{"formula": "gaseous MoSF4", "case": "name: tetrafluorosulfidomolybdenum", "xc": "PBE0-D3(BJ)//ωB97X-D3(BJ)", "remark": "not checked against measurements", "vertical ionization energy [eV]": 11.87, "adiabatic ionization energy (the cation is rearranged) [eV]": 10.82, "vertical electron affinity [eV]": 2.71, "adiabatic electron affinity [eV]": 3.18, "anion vertical detachment energy [eV]": 3.58}
{"formula": "gaseous GeI", "case": "name: iodogermylidyne radical", "xc": "B2GP-PLYP-D3(BJ)//ωB97X-D3(BJ)", "remark": "not checked against measurements", "vertical ionization energy [eV]": 7.19, "adiabatic ionization energy [eV]": 7.14, "adiabatic electron affinity [eV]": 1.44}
{"formula": "gaseous SeBr2", "case": "name: selenium dibromide", "xc": "PBE0-D3(BJ)//ωB97X-D3(BJ)", "remark": "not checked against measurements", "vertical ionization energy [eV]": 8.89, "adiabatic ionization energy [eV]": 8.82, "vertical electron affinity [eV]": 1.18, "adiabatic electron affinity [eV]": 2.54, "anion vertical detachment energy [eV]": 3.53}
{"formula": "gaseous AlCl(SH)", "case": "name: chloro(sulfanyl)aluminium", "xc": "CCSD(T)//ωB97X-D3(BJ)", "remark": "not checked against measurements", "vertical ionization energy [eV]": 8.34, "adiabatic ionization energy [eV]": 7.48, "vertical electron affinity [eV]": 1.71, "adiabatic electron affinity [eV]": 2.17, "anion vertical detachment energy [eV]": 2.59}
{"formula": "gaseous NEt3", "case": "name: triethylamine", "xc": "ωB97M-V//ωB97X-D3(BJ)", "vertical ionization energy [eV]": 7.98, "adiabatic ionization energy [eV]": 7.34}
{"formula": "gaseous Rh(allyl)(CO)", "case": "name: (allyl)(carbonyl)rhodium", "xc": "CCSD(T)//ωB97X-D3(BJ)", "remark": "not checked against measurements", "vertical ionization energy [eV]": 7.69, "adiabatic ionization energy [eV]": 7.50, "vertical electron affinity [eV]": 0.69, "adiabatic electron affinity [eV]": 0.94, "anion vertical detachment energy [eV]": 1.13}
{"formula": "gaseous AlF3(PMe3)", "case": "name: trifluoro(trimethylphosphine)aluminium", "xc": "PBE0-D3(BJ)//ωB97X-D3(BJ)", "remark": "not checked against measurements", "vertical ionization energy [eV]": 10.41, "adiabatic ionization energy (the cation is in loosely held pieces) [eV]": 8.97}
{"formula": "gaseous WO2F2", "case": "name: difluorodioxotungsten", "xc": "B2GP-PLYP-D3(BJ)//ωB97X-D3(BJ)", "remark": "not checked against measurements; spin-contaminated", "vertical ionization energy [eV]": 12.61}
{"formula": "gaseous WOCl", "case": "name: chlorooxotungsten", "xc": "ωB97M-V//ωB97X-D3(BJ)", "remark": "not checked against measurements", "vertical ionization energy [eV]": 9.11, "adiabatic ionization energy [eV]": 8.53, "vertical electron affinity [eV]": 1.88}
{"formula": "gaseous CNMe", "case": "name: methyl isocyanide", "xc": "PBE0-D3(BJ)//ωB97X-D3(BJ)", "vertical ionization energy [eV]": 11.24, "adiabatic ionization energy [eV]": 11.18}
{"formula": "gaseous AuCl(CO)", "case": "name: carbonylchlorogold", "xc": "B2GP-PLYP-D3(BJ)//ωB97X-D3(BJ)", "remark": "not checked against measurements", "vertical ionization energy [eV]": 10.42, "adiabatic ionization energy [eV]": 10.41, "vertical electron affinity [eV]": 0.40, "adiabatic electron affinity [eV]": 0.76, "anion vertical detachment energy [eV]": 1.79}
{"formula": "gaseous ZrCl4(NMe3)", "case": "name: tetrachloro(trimethylamine)zirconium", "xc": "ωB97M-V//ωB97X-D3(BJ)", "remark": "not checked against measurements", "vertical ionization energy [eV]": 10.64, "adiabatic ionization energy (the cation is in loosely held pieces) [eV]": 8.48, "vertical electron affinity [eV]": 0.86, "adiabatic electron affinity [eV]": 1.33, "anion vertical detachment energy [eV]": 1.65}
{"formula": "gaseous GaH", "case": "name: gallium monohydride", "xc": "B2GP-PLYP-D3(BJ)//ωB97X-D3(BJ)", "vertical ionization energy [eV]": 8.37}
{"formula": "gaseous SnMe3(OAc)", "case": "name: (acetato)trimethyltin", "xc": "PBE0-D3(BJ)//ωB97X-D3(BJ)", "remark": "not checked against measurements", "vertical ionization energy [eV]": 9.26, "adiabatic ionization energy [eV]": 8.21}
{"formula": "gaseous AlI", "case": "name: aluminium monoiodide", "xc": "PBE0-D3(BJ)//ωB97X-D3(BJ)", "vertical ionization energy [eV]": 8.65, "adiabatic ionization energy [eV]": 8.63}
{"formula": "gaseous IrF(NH2)", "case": "name: amidofluoroiridium", "xc": "CCSD(T)//ωB97X-D3(BJ)", "remark": "not checked against measurements; a ground state's spin is unsure; spin-contaminated", "vertical ionization energy [eV]": 9.15}
{"formula": "gaseous Sn(vinyl)", "case": "name: vinyltin", "xc": "CCSD(T)//ωB97X-D3(BJ)", "remark": "not checked against measurements", "vertical ionization energy [eV]": 6.78, "adiabatic ionization energy [eV]": 6.74, "vertical electron affinity [eV]": 1.02, "adiabatic electron affinity [eV]": 1.08, "anion vertical detachment energy [eV]": 1.09}
{"formula": "gaseous InMe(NHtBu)", "case": "name: (tert-butylamido)(methyl)indium", "xc": "r²SCAN-D4//ωB97X-D3(BJ)", "remark": "not checked against measurements", "vertical ionization energy [eV]": 6.99, "adiabatic ionization energy [eV]": 5.90, "vertical electron affinity [eV]": 0.90, "adiabatic electron affinity [eV]": 1.53, "anion vertical detachment energy [eV]": 1.70}
{"formula": "gaseous CdF", "case": "name: cadmium monofluoride", "xc": "CCSD(T)//ωB97X-D3(BJ)", "remark": "not checked against measurements", "vertical ionization energy [eV]": 9.12, "adiabatic ionization energy [eV]": 9.03, "vertical electron affinity [eV]": 2.07, "adiabatic electron affinity [eV]": 2.19, "anion vertical detachment energy [eV]": 2.46}
{"formula": "gaseous LuH2", "case": "name: lutetium dihydride", "xc": "B2GP-PLYP-D3(BJ)//ωB97X-D3(BJ)", "remark": "not checked against measurements", "vertical ionization energy [eV]": 6.47, "adiabatic ionization energy [eV]": 6.40, "vertical electron affinity [eV]": 0.76, "adiabatic electron affinity [eV]": 0.84, "anion vertical detachment energy [eV]": 0.92}
{"formula": "gaseous Sn(NH2)3", "case": "name: triamidotin", "xc": "B2GP-PLYP-D3(BJ)//ωB97X-D3(BJ)", "remark": "not checked against measurements", "vertical ionization energy [eV]": 7.38, "vertical electron affinity [eV]": 1.39, "adiabatic electron affinity [eV]": 2.00, "anion vertical detachment energy [eV]": 2.37}
{"formula": "gaseous InMe2(hfac)", "case": "name: (hexafluoroacetylacetonato)dimethylindium", "xc": "B2GP-PLYP-D3(BJ)//ωB97X-D3(BJ)", "remark": "not checked against measurements", "vertical ionization energy [eV]": 9.57, "adiabatic ionization energy [eV]": 8.79, "vertical electron affinity [eV]": 0.97, "adiabatic electron affinity [eV]": 1.63, "anion vertical detachment energy [eV]": 2.15}
{"formula": "gaseous NCl2", "case": "name: nitrogen dichloride", "xc": "CCSD(T)//ωB97X-D3(BJ)", "remark": "not checked against measurements", "vertical ionization energy [eV]": 10.11, "adiabatic ionization energy [eV]": 10.00, "vertical electron affinity [eV]": 1.61, "adiabatic electron affinity (the anion is in loosely held pieces) [eV]": 2.11, "anion vertical detachment energy (the anion is in loosely held pieces) [eV]": 4.04}
{"formula": "gaseous Au(CNMe)", "case": "name: (methyl isocyanide)gold", "xc": "r²SCAN-D4//ωB97X-D3(BJ)", "remark": "not checked against measurements", "vertical ionization energy [eV]": 6.71, "adiabatic ionization energy [eV]": 6.56, "adiabatic electron affinity (the anion is in loosely held pieces) [eV]": 1.50, "anion vertical detachment energy (the anion is in loosely held pieces) [eV]": 2.79}